{"formula": "As (arsenic)", "sg": "#64", "case": "free-standing 2D crystal, 2 layers", "xc": "PBEsol+D3(BJ)", "work function [eV]": 4.2, "experiment": "As (R-3m): work function 4.79 eV (photoelectric)"}
{"formula": "AlGaInO6Y", "sg": "#146", "xc": "PBEsol", "hole mass (harmonic mean over directions) [m_e]": 1.845, "energy of mixing from YInGa2O6 and YInAl2O6 in the R3 structure [meV/atom]": -3.029}
{"formula": "InTe (indium monotelluride)", "sg": "#160", "case": "free-standing 2D crystal, 1 layer", "xc": "LAK", "ionization energy [eV]": 5.7}
{"formula": "Sc5AlN6", "sg": "P2/m", "case": "C substituting for N (site 2 of 4), 1 in 12", "xc": "PBEsol", "calculated gap between filled and empty levels [eV]": 0.000}
{"formula": "C2TaZr (11-20)", "sg": "#166", "case": "4.8 Å film", "xc": "PBEsol", "mean distance to the nearest neighbour [Å]": 2.178, "distance between the film's outermost nuclei [Å]": 3.179, "shortest distance between two atoms [Å]": 2.141}
{"formula": "C5Ge3Si4Sn4", "sg": "#6", "xc": "PET-OMAD-S (machine-learned potential)", "shear modulus (Hill average) [GPa]": 57.03, "Young's modulus (Hill average) [GPa]": 145.3, "Poisson's ratio (Hill average)": 0.274, "Vickers hardness (empirical estimate) [GPa]": 8.612}
{"formula": "rutile germania", "case": "neutral Ge-site vacancy, 24-atom cell, Ge-rich", "xc": "MACE-MPA-0 (machine-learned potential)", "formation energy [eV]": 10.7}
{"formula": "Al3C3Zn (11-20)", "sg": "#160", "case": "6.8 Å film", "xc": "PBEsol", "surface energy [J/m²]": 1.9}